AuAg₂La₃ (space group Cmmm, No. 65) was studied in r2SCAN meta-GGA, where its elastic constant C11 equals 82.4 GPa, its elastic constant C12 equals 45.7 GPa, its elastic constant C13 equals 51.9 GPa, its elastic constant C22 equals 83.2 GPa, its elastic constant C23 equals 51.2 GPa and its elastic constant C33 equals 81.6 GPa.

Within r2SCAN meta-GGA, GaIrO4 (space group P21/c) is found to have an elastic constant C44 of 167 GPa, an elastic constant C55 of 120 GPa, an elastic constant C66 of 158 GPa, an elastic constant C15 of 51.7 GPa, an elastic constant C25 of -25.2 GPa and an elastic constant C35 of 31.7 GPa.